tetragonal Ag₂ZnSiTe₄ (space group I4̄) (temperature: 900, bands: hse06, carriers: holes, doping: 19) was studied in AMSET without the carriers' screening of phonons (r2SCAN's bands fitted to HSE06's, with spin-orbit coupling), where its Seebeck coefficient with 10¹⁹ holes per cm³ at 900 K by AMSET equals 417 μV/K. orthorhombic La₃AlTe₆ (space group Cmc2₁) (temperature: 900, bands: hse06, carriers: holes, doping: 19) was studied in AMSET without the carriers' screening of phonons (r2SCAN's bands fitted to HSE06's, with spin-orbit coupling), where its Seebeck coefficient with 10¹⁹ holes per cm³ at 900 K by AMSET equals 475 μV/K, its peak power factor with holes at 900 K by AMSET equals 3.3 μW/(cm K²), its peak power factor with holes at 900 K by AMSET along the best axis equals 3.7 μW/(cm K²), its ratio of the best axis's peak power factor with holes at 900 K by AMSET to the worst axis's at that doping equals 1.3 and its peak figure of merit with holes at 900 K for an assumed lattice equals 0.27. Within AMSET without the carriers' screening of phonons (r2SCAN's bands fitted to HSE06's, with spin-orbit coupling), HfSn2O4 (space group P42/mbc) (temperature: 900, bands: hse06, carriers: holes, doping: 19) is found to have a Seebeck coefficient with 10¹⁹ holes per cm³ at 900 K by AMSET of 557 μV/K, a peak power factor with holes at 900 K by AMSET of 4.1 μW/(cm K²), a peak power factor with holes at 900 K by AMSET along the best axis of 5.2 μW/(cm K²), a ratio of the best axis's peak power factor with holes at 900 K by AMSET to the worst axis's at that doping of 1.5 and a peak figure of merit with holes at 900 K for an assumed lattice of 0.32. trigonal Cu₂ZnTiTe₄ (space group P3₁) (temperature: 900, bands: hse06, carriers: holes, doping: 19) was studied in AMSET without the carriers' screening of phonons (r2SCAN's bands fitted to HSE06's, with spin-orbit coupling), where its Seebeck coefficient with 10¹⁹ holes per cm³ at 900 K by AMSET equals 470 μV/K, its peak power factor with holes at 900 K by AMSET equals 12.6 μW/(cm K²), its peak power factor with holes at 900 K by AMSET along the best axis equals 15.2 μW/(cm K²), its ratio of the best axis's peak power factor with holes at 900 K by AMSET to the worst axis's at that doping equals 2.0 and its peak figure of merit with holes at 900 K for an assumed lattice equals 0.85. orthorhombic TlCuZrSe₃ (space group Cmcm) (temperature: 900, bands: hse06, carriers: holes, doping: 19) was studied in AMSET without the carriers' screening of phonons (r2SCAN's bands fitted to HSE06's, with spin-orbit coupling), where its Seebeck coefficient with 10¹⁹ holes per cm³ at 900 K by AMSET equals 422 μV/K, its peak power factor with holes at 900 K by AMSET equals 6.4 μW/(cm K²), its peak power factor with holes at 900 K by AMSET along the best axis equals 10.4 μW/(cm K²), its ratio of the best axis's peak power factor with holes at 900 K by AMSET to the worst axis's at that doping equals 8.9 and its peak figure of merit with holes at 900 K for an assumed lattice equals 0.42. tetragonal AgCuB₂Se₄ (space group I4̄) (temperature: 900, bands: hse06, carriers: holes, doping: 19) was studied in AMSET without the carriers' screening of phonons (r2SCAN's bands fitted to HSE06's, with spin-orbit coupling), where its Seebeck coefficient with 10¹⁹ holes per cm³ at 900 K by AMSET equals 573 μV/K, its peak power factor with holes at 900 K by AMSET equals 40.4 μW/(cm K²), its peak power factor with holes at 900 K by AMSET along the best axis equals 48.9 μW/(cm K²), its ratio of the best axis's peak power factor with holes at 900 K by AMSET to the worst axis's at that doping equals 2.1 and its peak figure of merit with holes at 900 K for an assumed lattice equals 1.72. cubic ThCoBi (space group F4̄3m) (temperature: 900, bands: hse06, carriers: holes, doping: 19) was studied in AMSET without the carriers' screening of phonons (r2SCAN's bands fitted to HSE06's, with spin-orbit coupling), where its Seebeck coefficient with 10¹⁹ holes per cm³ at 900 K by AMSET equals 540 μV/K, its peak power factor with holes at 900 K by AMSET equals 70.6 μW/(cm K²), its peak power factor with holes at 900 K by AMSET along the best axis equals 70.6 μW/(cm K²), its ratio of the best axis's peak power factor with holes at 900 K by AMSET to the worst axis's at that doping equals 1.0 and its peak figure of merit with holes at 900 K for an assumed lattice equals 2.31. alpha-Zn3P2 (space group P42/nmc) (temperature: 900, bands: hse06, carriers: holes, doping: 19) was studied in AMSET without the carriers' screening of phonons (r2SCAN's bands fitted to HSE06's, with spin-orbit coupling), where its Seebeck coefficient with 10¹⁹ holes per cm³ at 900 K by AMSET equals 489 μV/K, its peak power factor with holes at 900 K by AMSET equals 21.2 μW/(cm K²), its peak power factor with holes at 900 K by AMSET along the best axis equals 21.8 μW/(cm K²), its ratio of the best axis's peak power factor with holes at 900 K by AMSET to the worst axis's at that doping equals 1.1 and its peak figure of merit with holes at 900 K for an assumed lattice equals 1.14. rhombohedral NaBiTeSe (space group R3m) (temperature: 900, bands: hse06, carriers: holes, doping: 19) was studied in AMSET without the carriers' screening of phonons (r2SCAN's bands fitted to HSE06's, with spin-orbit coupling), where its Seebeck coefficient with 10¹⁹ holes per cm³ at 900 K by AMSET equals 581 μV/K, its peak power factor with holes at 900 K by AMSET equals 16.2 μW/(cm K²), its peak power factor with holes at 900 K by AMSET along the best axis equals 19.6 μW/(cm K²), its ratio of the best axis's peak power factor with holes at 900 K by AMSET to the worst axis's at that doping equals 2.1 and its peak figure of merit with holes at 900 K for an assumed lattice equals 0.99. Within AMSET without the carriers' screening of phonons (r2SCAN's bands fitted to HSE06's, with spin-orbit coupling), tetragonal Ag₂CdGeS₄ (space group P4̄2m) (temperature: 900, bands: hse06, carriers: holes, doping: 19) is found to have a Seebeck coefficient with 10¹⁹ holes per cm³ at 900 K by AMSET of 494 μV/K, a peak power factor with holes at 900 K by AMSET of 6.2 μW/(cm K²), a peak power factor with holes at 900 K by AMSET along the best axis of 6.6 μW/(cm K²), a ratio of the best axis's peak power factor with holes at 900 K by AMSET to the worst axis's at that doping of 1.2 and a peak figure of merit with holes at 900 K for an assumed lattice of 0.41.